Ta₄Se₉S₃ in Pm, #6 / OFR2 (remark: doubtful: it includes the strain energy of another functional's geometry) / TaSe₃–TaS₃ mixing energy (P21/m endmembers as reference): 7.553 meV per atom
MnFeAl₄ in P4/mmm, #123, Ni substituting for Mn (NiMn), 1 in 4 / PBEsol / lattice constant a: 2.996 Å / lattice constant c: 8.488 Å / mean dopant–neighbour distance over the 8 closest atoms: 2.491 Å / relative change in mean atomic volume: -0.245 %
alpha-Mg₂C₃, O substituting for C (OC) (5-fold site), 8.33% O / DD-PBE0 / theoretical largest spacing between adjacent energy levels near the Fermi level: 2.650 eV / theoretical energy of the lowest unoccupied state relative to the highest occupied state: 2.650 eV
MnIn₂GeO₆ in R3, #146, Cu substituting for Mn (CuMn), 1 in 4 / PBEsol / density of states within about 0.4 eV of the Fermi energy: 0.268 states/eV per atom / spin polarization ratio near the Fermi energy: 69.27 % / total magnetization of the cell: 13.97 Bohr magnetons / maximum site-projected spin moment: 3.922 Bohr magnetons
CaPtGe in P2₁3, #198, Na substituting for Ca (NaCa), 1 in 8 / PBEsol / ΔE_sub: 1.5 eV
Ba₄Zn₃Ge in Pmm2, #25, Sn substituting for Ge (SnGe), 1 in 4 / r2SCAN+D3(BJ) / density of states within about 0.4 eV of the Fermi energy: 0.861 states/eV per atom
Cr₃Rh₅ in Amm2, #38 / r2SCAN+rVV10 / atomic volume: 14 Å3/atom
ScHfSb in P4/nmm, neutral Ar interstitial, 24-atom cell, from the pure elements / PBEsol / ΔEf: 5.0 eV
Ti₆Rh₇Al₁₆ in Fm3̄m, #225 / PBEsol / formation energy from the elements: -0.7 eV atom⁻¹
Tl2TiCl2Br4 in C2/m / HSE06 / formation energy from the elements: -1.3 eV atom⁻¹
Zr4V2C3N3 in P3m1, Mo substituting for V (next to 6 N), 1 in 6 / r2SCAN+rVV10 / density of states within about 0.4 eV of the Fermi energy: 0.337 states/eV per atom / spin polarization ratio near the Fermi energy: 25.72 % / total magnetization of the cell: 2.886 Bohr magnetons / maximum site-projected spin moment: 1.678 Bohr magnetons
Ca₄Zn₃In in I4/mmm, #139, neutral Ca-site vacancy (VCa), 32-atom cell, from the pure elements / HSE06 (remark: doubtful: it includes the strain energy of another functional's geometry) / ΔEf: 1.5 eV
CdHgTe₂ in I4̄2d, #122 / HISS / theoretical bandgap: 1.0 eV
Sc₂Cu₃Al in P6₃/mmc, #194, neutral Al-on-Sc antisite defect (AlSc), 36-atom cell, from the pure elements / r²SCAN / ΔEf: 0.3 eV
La₂Ir₄CuP₃ in P4̄m2, #115 / PBEsol / density of states within about 0.4 eV of the Fermi energy: 0.425 states/eV per atom
Cu₂In₂Sb in C2/m, #12, (1 1 0) face, 10.5 Å film / HSE06 / density of states within about 0.2 eV of the Fermi energy: 0.241 states/eV per atom
SnGe₃Se₃Te in R3m, #160, (112̄0) face, 6.1 Å film / HSE06 / theoretical min. direct gap: 1.296 eV
BaTiSe₃ in P3m1, #156, (112̄0) face, 9.0 Å film / LDA (remark: doubtful: it includes the strain energy of another functional's geometry) / surface energy: 0.2 J/m2
VW₃CN₃ in P3m1, #156, neutral W-site vacancy (v(W)) (site 1 of 3), 32-atom cell / HISS+SOC / density of states within about 0.4 eV of the Fermi energy: 0.248 states/eV per atom
O3-CoO₂, two-dimensional structure, 4 layers / HSE06+D3(BJ) / maximum site-projected spin moment: 1.083 Bohr magnetons
Ti2AlO5 in Cmcm / PBEsol / density of states within about 0.4 eV of the Fermi energy: 0.419 states/eV per atom / Hill shear modulus: 80.76 GPa / E_Hill: 212.2 GPa / ν_VRH: 0.314 / polycrystalline longitudinal sound velocity: 8.705 km s⁻¹ / shear sound speed (polycrystalline): 4.535 km s⁻¹
YPt₂Cu₂ in I4/mmm, #139, (1 0 0) face, 7.5 Å film / MACE-MPA-0 (machine-learned potential) / surface energy: 1.3 J/m2
BaHf₂O₅ in C2/m, #12, P substituting for O (PO) (site 5 of 8), 1 in 30 / PBEsol / ΔE_sub: 6.5 eV
Ba₂SrCa in F4̄3m, #216, neutral Ba-on-Ca antisite defect (BaCa), 32-atom cell / r²SCAN / density of states within about 0.4 eV of the Fermi energy: 1.381 states/eV per atom
clinopyroxene NaFeGe₂O₆, (0 0 1) face, 7.9 Å film / r²SCAN (remark: not the ground state) / mean NN distance: 1.797 Å / height difference between the highest and lowest nuclei in the film: 7.836 Å / minimum nearest-neighbour distance: 1.668 Å
InGa₃AsBiSb₂ in Fmm2, #42 / r²SCAN / density of states within about 0.4 eV of the Fermi energy: 0.056 states/eV per atom / InGa₃AsSb₃–InGa₃AsBi₃ mixing energy (Pmm2 endmembers as reference): 3.344 meV per atom
Sn₃Ge₃Se₂Te₄ in P1, #1, Sb substituting for Ge (SbGe) (site 3 of 3), 1 in 6 / r2SCAN+rVV10 / theoretical largest spacing between adjacent energy levels near the Fermi level: 0.246 eV / theoretical energy of the lowest unoccupied state relative to the highest occupied state: 0.000 eV
H₄MnPO₅F in P1̄, #2, neutral H-site vacancy (VH) (site 4 of 4), 24-atom cell / HSE06 (remark: doubtful) / theoretical largest spacing between adjacent energy levels near the Fermi level: 2.283 eV
PdAu₅In₂ in Pbam, #55, Zn substituting for In (ZnIn), 6.25% Zn / PBEsol / density of states within about 0.4 eV of the Fermi energy: 0.347 states/eV per atom
Sc₄Pt₂AgCu in R3̄m, #166, neutral Cu-site vacancy (VCu), 32-atom cell, from the pure elements / PBEsol / ΔEf: 0.6 eV
melilite-type Sr₂MgSi₂O₇ / r²SCAN / formation energy from the elements: -3.3 eV atom⁻¹ [observed: formation enthalpy -921.74 kcal/mol (298 K)]
CaPtGa2 in Cmcm, (001) surface, 13.8 Å film / r²SCAN / surface energy: 1.2 J/m2